Within HSE06, Ag1 F3 Ni1(001) in Cmcm, #63 (terminated by AgF over F, from the bulk band edges) is found to have an electron affinity of 3.55 eV.
Within r2SCAN, Ga1 La1 O1 Se2(110) in Pca2₁, #29 (terminated by LaSe over Ga, from the bulk band edges) is found to have an electron affinity of 3.22 eV.
C₂₀H₄₄Li₂N₄(001) in P-1, #2 (terminated by H over H (out of CH₂), CH (out of CH₂), H (out of CH₂), CH, CH (out of CH₂) and 2 H, from the bulk band edges) was studied in HSE06, where its electron affinity equals 0.09 eV.
Within HSE06, the (001) surface of La2ZnTiO6 in P21/c (ending in half a plane of La2O2 over 2 O, ZnTi, 2 O, La2O2 and 2 O, from the bulk band edges) is found to have an electron affinity of 0.04 eV.